Compound & Symmetry & System & Theory & Remark & Result & observed \\
\hline
InGa3P2Sb2 & Cm & - & DFT-PBEsol & - & Hill-averaged shear modulus G_H 35.11 GPa; E_VRH 88.46 GPa; maximum zone-centre phonon frequency ω_max of the modelled cell 351.5 cm-1; Poisson's ratio from the Hill-averaged bulk and shear moduli 0.260; calculated Vickers hardness (empirical relation) 5.301 GPa; isotropic aggregate V_P 4.585 km/s & - \\
RuPt & P4/mmm, #123 & - & optB88-vdW & - & bulk resistivity × MFP, c direction 3.428 10⁻¹⁶ Ω m² & - \\
TiTaAl6 & P4/mmm, #123 & substitutional tin on the aluminum site (next to 8 Al, 2 Ta and 2 Ti), on 1 of 24 sublattice sites & DFT-PBEsol & - & substitution energy 0.53 eV & - \\
rock-salt LiI(001) & - & film thickness 11.8 Å & DFT (LDA) & - & computed minimum direct energy gap 4.191 eV & bulk LiI (Fm-3m): band gap = 6.0 eV \\
Fe3Ni2 & C2/m, #12 & - & EAM (force field) & without LO-TO splitting & maximum zone-center phonon frequency (no LO-TO splitting) 300 cm-1 & - \\
HfO2 & Pca21, #29 & neutral missing hafnium atom, 24-atom supercell & DFT-r2SCAN & - & total spin moment per cell 4 μ_B; max. atomic spin moment m_s 0.766 μ_B & - \\
MoFePt2Sn2 & R3m, #160 & substitutional gold on the platinum site (next to 3 Fe, 1 Mo and 4 Sn), on 1 of 8 sublattice sites & DFT-PBE & - & substitution energy 1.31 eV & - \\
Sr4Sc2TaNbO12 & I4/mmm, #139 & - & DFT-PBE & doubtful: it includes the strain energy of another functional's geometry & formation energy per atom -3.11 eV/atom & - \\
Ba3GaN3 & - & (0001) film, about 8 Å thick (on the ordered crystal's own axes), with In for the outermost Ga & DFT-HSE06 & - & electron affinity (EA) 2.09 eV & - \\
tetragonal SnF2(001) & - & film thickness 6.1 Å & DFT-HSE06 & - & ionisation energy 6.50 eV & - \\
In4Se3S & - & substitutional cadmium on the indium site (site 4 of 4) in a sheet, Cd doping level: 12.5% & DFT-PBEsol & doubtful & work function Φ 5.89 eV & - \\
Pd2Te2SeS & Pm, #6 & substitutional phosphorus on the selenium site, on 1 of 4 sublattice sites & DFT-PBE & - & substitution energy 0.55 eV & - \\
MoReS4 & C2/m, #12 & - & PBE+D3(BJ) & - & formation energy per atom -0.71 eV/atom & - \\
rhombohedral graphite (C) & R-3m & neutral O interstitial, 32-atom cell, from the pure elements & rev-vdW-DF2 & - & ΔE_f 2.21 eV & - \\
HfSnGe2O8 & P-1, #2 & - & DFT (LDA) & - & D_calc 7.476 g/cc; average nearest-neighbor distance ⟨d_NN⟩ 1.907 Å; unit cell dimension a 4.598 Å; b 5.443 Å; cell parameter along the c axis 5.448 Å; average bond length from Sn to its 6 closest atoms 2.046 Å & - \\
orthorhombic PtSi(001) & - & film thickness 12.0 Å & DFT-PBE & - & average nearest-neighbor distance ⟨d_NN⟩ 2.427 Å; film thickness measured between the outermost atomic centers 11.02 Å; minimum atomic pair distance r_min 2.389 Å & - \\
face-centered cubic Au(111) & - & film thickness 12.0 Å & DFT-PBE & - & surface formation energy 0.68 J/m² & Au (fcc, Fm-3m): mean surface energy = 1.4 J/m² (solid surface tension) \\
TaMoSe4 & P-6m2, #187 & substitutional sulfur on the selenium site (next to 3 Mo), on 1 of 16 sublattice sites & r²SCAN+rVV10 & - & electronic density of states near the Fermi level (within about 0.4 eV) 0.344 states/eV per atom & - \\
WMo3S6Se2 & P3m1, #156 & neutral missing molybdenum atom (site 1 of 3), 36-atom supercell & DFT-PBE & doubtful: the moment doesn't fit the electron count, so bands are partly filled on this k-mesh & total spin moment per cell 1 μ_B; max. atomic spin moment m_s 0.187 μ_B & - \\
CsRbH2(11-20) & R-3m, #166 & film thickness 11.0 Å & HSE06@PBE & - & computed band gap 2.95 eV & - \\
TaNb2 & Fmmm & (001) surface, 21.1 Å film & DFT-PBE & - & electronic density of states near the Fermi level (within about 0.2 eV) 1.387 states/eV per atom & - \\
CdI2-type HfSe2 & - & substitutional bismuth on the selenium site, on 1 of 18 sublattice sites & DFT (LDA) & doubtful: it includes the strain energy of another functional's geometry & substitution energy 2.61 eV & - \\
cubic Mo4GaS8(001) & - & film thickness 14.5 Å & DFT (LDA) & - & magnetic moment 0.00 μ_B/atom & - \\
Ga4Al2As5Sb & Pm & Bi substituting for Sb, 1 in 4 & DFT-r2SCAN & - & substitution energy 0.72 eV & - \\
cubic CsPbBr3 & - & - & HSE06@PBE & - & computed band gap 2.15 eV & - \\
InAlB2Sb4(010) & Cm, #8 & film thickness 6.1 Å & DFT-r2SCAN & - & ionisation energy 4.04 eV & - \\
TaVSb2O10 & Cm, #8 & - & DFT (LDA) & doubtful: the cell and its end members may not have kept one structure & ΔE_mix vs. Pm TaSbO5 and Pm VSbO5 -2.856 meV atom⁻¹ & - \\
B2 MnPd & - & neutral missing manganese atom, Mn-rich case, periodic cell with 32 atoms & PET-OMat-S (machine-learned potential) & - & ΔE_f 0.92 eV & - \\
WMoTe4 & Pmn21, #31 & 2D slab, N = 4 layers & DFT (LDA) & doubtful & work function Φ 4.71 eV & - \\
SnPb3S2Se2 & - & 2D slab & DFT-r2SCAN & doubtful & ionisation energy 4.32 eV & - \\
alpha-Zr & P63/mmc & Hf substituting for Zr, 2.78% Hf & DFT-r2SCAN & - & unit cell dimension a 3.244 Å; cell parameter along the c axis 5.148 Å; mean dopant-site bond length (CN = 12) 3.202 Å; volumetric strain based on volume per atom -0.204 % & - \\
4H-SnS2 & - & 2D slab, N = 2 layers & PBE+D3(BJ) & - & average nearest-neighbor distance ⟨d_NN⟩ 2.584 Å; vertical distance between the top and bottom atoms 8.818 Å; average spacing between adjacent layers 5.853 Å & - \\